Calculated properties

When the point defect Vac_O in quartz-type GeO₂ (charge +1, spin 1/2, about C1 symmetry, nucleus: O with 2 Ge at 1.74 to 1.76 Å, 1.76 Å from the atom with the most spin) is calculated with HSE06 hybrid DFT (remark: this charge is never the stable one), the principal ¹⁷O hyperfine value (smallest in size) is -68.0 MHz, the principal ¹⁷O hyperfine value (middle in size) is -68.5 MHz, the principal ¹⁷O hyperfine value (largest in size) is -104 MHz and the core-polarization part of the isotropic ¹⁷O hyperfine coupling is 8.03 MHz.